Within r2SCAN, zirconium iron antimonide (Zr6FeSb) in P42/mnm is found to have a max. atomic moment of 3.10 Bohr magnetons, a μ0M of 0.00 T, an abs(P(EF)) of 0.0 % and an energy gain of the FM state over the most stable alternative spin configuration of -77.8 meV per magnetic atom. Within r2SCAN+rVV10, rhodium ruthenium fluoride (RhRuF6) in R-3 is found to have a max. atomic moment of 0.65 Bohr magnetons, a μ0M of 0.00 T and an energy gain of the FM state over the most stable alternative spin configuration of -0.4 meV per magnetic atom. CuO6P2 in I4122 was studied in PBE, where its calculated density equals 1.47 g/cm3 and its cohesive energy equals 4.99 eV/atom. Within r2SCAN, Li3RhIn2 in P-62m is found to have an atomic volume of 16.9 Å^3/atom. Within r2SCAN+U, Cs3GeNiO5 in Cc is found to have a calculated density of 4.53 g/cm3 and an E_compound − E_competing phases of 54 meV/atom. RbHgF3 in C2/m was studied in r2SCAN+rVV10, where its calculated density equals 5.98 g/cm3 and its cohesive energy equals 2.96 eV/atom. Within PBE, palladium chromium oxide (PdCr2O6) in P42/mnm is found to have a net spin moment of 0.00 Bohr magnetons per atom. lithium rhodium hydride (LiRhH) in P4/mmm was studied in r2SCAN, where its max. atomic moment equals 0.18 Bohr magnetons, its μ0M equals 0.09 T, its abs(P(EF)) equals 48 % and its energy gain of the FM state over the most stable alternative spin configuration equals 2.3 meV per magnetic atom. Within r2SCAN+rVV10, BrClTl2 in Fm-3m is found to have a ΔEf of -1.08 eV/atom. Within r2SCAN, Al2Ta6O11 in P-3m1 is found to have a bulk elastic modulus of 225 GPa. sodium magnesium nitride (NaMgN) in P4/nmm was studied in r2SCAN, where its net spin moment equals 0.00 Bohr magnetons per atom. intermetallic ZrNi5 in P6/mmm was studied in r2SCAN, where its atomic volume equals 12.5 Å^3/atom.